DFT results

intermetallic Co8Rh3 (space group C2/m, no. 12) / DFT-PBEsol / average Rh-site bond length (12 nearest neighbors): 2.531 Å
intermetallic Rh4PtNi (space group Pm, no. 6) / DFT-r2SCAN / average Rh-site bond length (12 nearest neighbors): 2.691 Å
intermetallic MoRhCo (space group P21/m, no. 11) / DFT-PBEsol / average Rh-site bond length (12 nearest neighbors): 2.638 Å
TiRh2Al5 (space group P2/m) / DFT-r2SCAN / average Rh-site bond length (12 nearest neighbors): 2.747 Å